- tetragonal Gd1 Ge2 Ir9 [I41/amd]: PBE+U magnetic moment per atom 0.59 μB per atom
- NiPt6Si [P4/mmm]: WC magnetic moment per atom 0.00 μB per atom